crystal, symmetry, theory, spectral extent of optical hyperbolicity [eV], absorptive part ε_2 of the interband dielectric function averaged from 800 to 2500 nm
SrRhGa3, I4mm, r2SCAN, 0.00, 43
Sn2In2Ag5, P-1, r2SCAN, 0.00, 74
Zn2Mg4Y, P4_2/mnm, r2SCAN, 0.00, 57
Ga5RhLi, P4/mmm, r2SCAN, 0.00, 48
FeSc2Y, P4/mmm, r2SCAN, 0.00, 27
C14 VBe2, P63/mmc, r2SCAN, 0.00, 45
AgNiLa2, P4/mmm, r2SCAN, 0.00, 18
AlAu6MgBa2, R-3m, r2SCAN, 0.00, 30
IrMg4Ge, C2/c, r2SCAN, 0.00, 27
FeY2B, R3m, r2SCAN+rVV10, 0.00, 36
Ga3InPt, P2_1/m, r2SCAN, 0.00, 58
Sn3Au4Ag2, C2/m, r2SCAN, 0.00, 45
GaAuCu, P4_2/mmc, r2SCAN, 0.00, 29
InZn10Ca, Pmmm, r2SCAN, 0.00, 64
Y4CPSe2, P2/m, r2SCAN, 0.01, 1.1
Pd2MgY2, Immm, r2SCAN, 0.00, 36